{"compound": "Ba2ZnBi2", "space_group": "Ibam", "system": "+1.5% biaxial strain parallel to (010)", "method": "PBE", "maximum first-shell bond length around zinc [Å]": 2.909, "ε_⊥ (normal to the (010) plane) [%]": -0.628}
{"compound": "Ag2CdSiSe4", "space_group": "Ama2", "method": "MACE-MPA-0 (machine-learned potential)", "volume per atom [A^3/atom]": 26.6}
{"compound": "AuCu3-type LaBi3", "method": "PBE", "remark": "without LO-TO splitting", "highest optical phonon frequency at Γ [cm⁻¹]": 93}
{"compound": "YScSi2O7", "space_group": "C2/m", "system": "C2 order with 67% unlike pairs", "method": "PBE", "remark": "doubtful: it includes the strain energy of another functional's geometry", "relative energy taking the C2 atomic ordering with 100% unlike-species pairs as zero [meV per atom]": 0.870}